Calculations on La₃Mg (P6₃/mmc) with r²SCAN yield a volume of 33.9 Å³/atom.

With r²SCANh, we obtain for MnV5O12 (C2) a volume of 9.6 Å³/atom.

Calculations on Ca₂LaTaO₆ (P1̄) with r²SCAN yield a volume of 13.7 Å³/atom.

With rev-vdW-DF2, we obtain for PoTe₅ (Cmcm) a volume of 33.0 Å³/atom.

Calculations on RuRh₃ (R3̄m) with GGA-PBEsol yield a volume of 13.5 Å³/atom.

Calculations on CdSiN₂ (I4̄2d) with r²SCAN+rVV10 yield a volume of 11.7 Å³/atom.

Calculations on Pb2S5 (C2) with optB86b-vdW yield a volume of 25.2 Å³/atom.

Calculations on Li₂Rh₃Al₅ (I4/m) with GGA-PBEsol yield a volume of 13.3 Å³/atom.